Simulation summary

| Formula | Symmetry | System | Theory | Result |
|---|---|---|---|---|
| ScGaO3 | C2/m | - | HSE | computed direct gap Eg^dir 5.33 eV; computed electronic band gap Eg with SOC included 5.33 eV; crystal density 4.58 g/cm3; formation energy with respect to competing phases -10 meV per atom |
| LaMgPd | P-62m | H_i center | r²SCAN | binding energy of an extra hydrogen atom to the host lattice 0.40 eV; change in cell volume induced by one extra hydrogen atom 0.9 Å^3; ΔM_tot of the cell on adding one H atom 0.00 Bohr magnetons |
| KNaLi4Sb2 | R-3m | - | r²SCAN+rVV10 | formation energy per atom -0.67 eV per atom |
| La16O23(O2) | P1 | (1-31) slab | r²SCAN | surface energy per unit area 0.76 J m-2 |